Compound & Case & Theory & Remark & Result \\
\hline
layered hexagonal (held flat) GaN with Sc on 33.3% of the cation sites & clamped to the wurtzite phase's (0001) plane at +3% biaxial strain, one quasi-random Ga32Sc16N48 cell & HSE06 on r2SCAN+rVV10 geometries & this method missed its lab check & theoretical electronic band gap (counting any defect levels) 2.96 eV \\
Si–N bond cleavage by aqueous HF2⁻ in the silicon nitride cluster model Si(NH2)2F-NHSiH3 & 1 M etchant, 4 more waters treated explicitly, associative channel & ωB97M-V/C-PCM//B3LYP-D4 & this method missed its lab check & ΔG of the reactant complex vs. separated reactants (25 °C) 35.5 kJ/mol; ΔG‡(TS1) vs. separated reactants (Si–F formation + H transfer, 25 °C) 44.3 kJ/mol; ΔG for forming the first intermediate, an adduct, from the separate reactants at 25 °C 14.0 kJ/mol; ΔG(separated reactants → TS2) at 25 °C (H transfer) 18.7 kJ/mol; Gibbs free energy of the second intermediate (adduct) relative to the separated reactants at 25 °C -17.5 kJ/mol; Gibbs energy of the third activated complex (Si-F bond forming) minus the summed Gibbs energies of the individual reactants at 25 °C 25.3 kJ/mol \\
Si–Si bond cleavage by water in the Si cluster model Si(OH)3-SiH2OH in the aqueous phase & neat H₂O, associative path, 3 added explicit H₂O & B3LYP-D4/C-PCM & this method missed its lab check & ΔG(lower → upper point) at T = 25 °C using the barrier-determining pair from ωB97M-V 111.6 kJ/mol \\
single gas-phase pair of neutral Ni and Se atoms & lowest-lying state found, central collision (b = 0), energy in the centre-of-mass frame & scalar-relativistic r2SCAN & not checked against measurements & turning-point distance for a collision energy of 1000 eV 0.568 Å; turning-point distance for a collision energy of 3000 eV 0.3959 Å \\